Calculated properties

Compound; Symmetry; Theory; Remark; Net magnetic moment [μB/atom]
Zr3Au4Sn4; I-42m; DFT (r2SCAN); -; 0.00
monoclinic As6Na2Si7; C2/m; r²SCAN+rVV10; -; 0.00
orthorhombic Co6Lu5Ni5; Imm2; DFT (r2SCAN); -; 0.51
KMg6Hf11Cd3ZnB30; P31m; DFT (r2SCAN); -; 0.00
AgBiNiTeO6; Pc; r²SCANh; -; 0.00
triclinic AsGa2In2O10Tl; P-1; r²SCAN+rVV10; -; 0.00
scheelite-type BaO4W; -; DFT (r2SCAN); -; 0.00
Cs2PtTe2S; C2/m; r²SCAN+rVV10; -; 0.00
Ga5AlSb5As; P3m1; r²SCAN+rVV10; -; 0.00
tetragonal GeSi8Sn; I-4; r²SCAN+rVV10; -; 0.00
tetragonal Al4Ni13Pd2W; P4/m; DFT (r2SCAN); the magnetic order is undecided; 0.07
monoclinic Ge6O14Pb; C2/m; r²SCAN+rVV10; -; 0.00
tetragonal Al2Ba2PdS12Si3; I4/mcm; DFT (r2SCAN); -; 0.00
Ca4SmAsS4; I4/m; DFT (r2SCAN); 4f moments left out; 0.00
monoclinic C3HfNbTa; C2/c; DFT (r2SCAN); -; 0.00
orthorhombic Mn2NZn; Cmcm; DFT (r2SCAN); -; 0.00
tetragonal CaPt2Sb2Y; P-4m2; DFT (r2SCAN); -; 0.00
RbMo2O6; Cmmm; DFT (r2SCAN); -; 0.00
trigonal Ba2Cd3Mo3O18Sr4; P-3; r²SCAN+rVV10; -; 0.00
BaMg3Ga2Ge2O10Cl2; C2; DFT (r2SCAN); -; 0.00
CuTiS2; R3m; DFT (r2SCAN); the magnetic order is undecided; 0.06
rhombohedral BaBi2Se4; R-3m; r²SCAN+rVV10; -; 0.00
monoclinic Mg2N3Ta; C2/c; DFT (r2SCAN); -; 0.00
AgAl31O48; R3; DFT (r2SCAN); the magnetic order is undecided; 0.03
monoclinic Al6Cd2Te11; C2; r²SCAN+rVV10; -; 0.00
rhombohedral As2F12Mn; R-3; r²SCAN+U+rVV10; -; 0.00
monoclinic Dy3Si4Sr; P21/m; r²SCAN+rVV10; 4f moments left out; 0.00
orthorhombic NbO5P; Pca21; DFT (r2SCAN); -; 0.00
Li3AgAu2Ga6O12; P-31m; DFT (r2SCAN); -; 0.00
hexagonal NbTe; P63/m; DFT (r2SCAN); -; 0.00
orthorhombic Al7NbO48Ta16; Cmmm; DFT (r2SCAN); -; 0.00
rhombohedral B8Na2Ta3; R-3m; DFT (r2SCAN); -; 0.00